Simulation summary

According to r²SCAN+rVV10, the Fdd2 Y3Ge5(011)/I-42d MgGeAs2(100) interface has a shortest interatomic distance across the interface of 2.46 Å and an interface dipole Δ of 0.06 eV.

According to r2SCAN, SiGe(001) contacted by Y2Au has an interfacial energy σ of -0.75 J m-2.

At the HSE06 level, S in place of Si at the interface of C49-TiSi2(131) on Si(111) (1.3×10¹⁴ per cm²) (remark: a lone dopant may differ; an idealized interface; the same calculation in r2SCAN failed its lab check) shows a segregation energy from bulk Si of -2.02 eV, an interface segregation energy relative to bulk C49-TiSi2 of -1.81 eV and a change in n-type Schottky barrier height (doped − undoped) of 0.07 eV.

At the r²SCAN+rVV10 level, P3121 GaAsO4(01-12) on Pca21 HfO2(110) shows a separation work of 1.45 J m-2, a shortest interatomic distance across the interface of 1.76 Å and an interface dipole Δ of 1.24 eV.

According to r²SCAN+rVV10 with HSE06 band edges, SnS2 on CdPSe3 (remark: this method failed a lab check: barrier for holes) has an E_v(CdPSe3) - E_v(SnS2) of 1.140 eV.

At the dielectric-dependent PBE0 level, a GaN channel with an a-Sc0.9Hf0.1O0.94N0.4 dielectric (remark: a learned potential made the glass) shows a computed E_g (insulator) of 4.090 eV.

At the r²SCAN with HSE06 band edges level, RhBi on Ge(001) (remark: this method failed its lab check) shows an E_c − E_F at the interface of 0.64 eV and an E_F − E_v at the interface of 0.01 eV.

According to r²SCAN+rVV10 with HSE06 band edges, F-43m BAs(111)B on Fd-3m Ge(111) has an E_v(BAs) - E_v(Ge) of -0.50 eV and an E_c(BAs) - E_c(Ge) of 0.58 eV.